Simulation summary

When an O atom (bonded to 2 In and 1 Ga; 3.65 Å from the defect) at interstitial H (charge +1; as a hydroxyl; nearest metals In at 2.3 Å, Ga at 2.4 Å, In at 2.5 Å, Ga at 2.6 Å and Ga at 2.9 Å) in amorphous InGaZnO4 is calculated with r²SCAN (remark: such values missed their lab check; a learned potential made the glass), the C_Q (e²qQ/h) of ¹⁷O is 4.09 MHz and the electric field gradient asymmetry parameter is 0.13.